Formula  Case  Functional  Aluminum-nitrogen distance in the activated complex (bond being broken) [angstrom]  TS imaginary mode frequency with a frozen slab (absolute value) [cm^-1]  net atomic Bader charges summed over the adsorbate in the transition state [e]  ZPE difference between transition state and initial state [eV]
reaction AlH2(Me-amd)* → AlH2* + Me-amd* on Al/Cu-terminated θ-CuAl2(101)  Me-amd: N,N'-dimethylacetamidinate  rev-vdW-DF2  2.68  97  -0.63  -0.06